orthorhombic Ag6 In1 Sn1 (No. 25), under biaxial strain of +0.5% in the (100) plane / r2SCAN / longest Ag–neighbour distance in the first coordination sphere: 3.105 Å
monoclinic Ga5 In1 N6 (No. 8), biaxially strained by +2% in the (001) plane, cell otherwise fixed / PBE / hole eff. mass (directional harmonic avg.): 0.288 mₑ / E_strain: 10.85 meV atom⁻¹ / average in-plane stress (σxx + σyy)/2 (tensile > 0): 6.843 GPa
AgInOS (P3m1), at 2 GPa / PBE / average DOS within approximately ±0.2 eV of the Fermi level: 0.419 states/eV per atom / mean magnitude of the group velocity on the Fermi surface: 2.736 10⁵ m/s
orthorhombic Hf1 Se8 Ti1 V2 (No. 35) / AM05 / heat of formation: -0.8 eV atom⁻¹
monoclinic ordered Sc0.6Al0.4N (No. 12), +0.75% uniaxial deformation along [100] / PBEsol / length of lattice vector a: 10.15 Å / unit-cell parameter b: 3.044 Å / lattice constant c: 7.490 Å / volumetric mass density: 4.245 g/cm^3 / average nearest-neighbor distance: 2.117 Å / smallest first-neighbour distance of aluminum: 2.085 Å
hexagonal Mg2 O3 Zn1 (No. 187), under biaxial strain of -1% in the (0001) plane / mBJ / hole eff. mass (directional harmonic avg.): 2.634 mₑ
monoclinic Hf1 Mo2 N3 (No. 12), under biaxial strain of +2.4% in the (010) plane / PET-MAD-S 1.6 (machine-learned potential) / V/N: 11 Å3/atom
MoNBr (Cmmm), at 6 GPa / CHGNet 0.3.0 (machine-learned potential) (remark: doubtful: it relaxed to a cell whose proportions differ from the given one's by over 8%) / V/N: 17 Å3/atom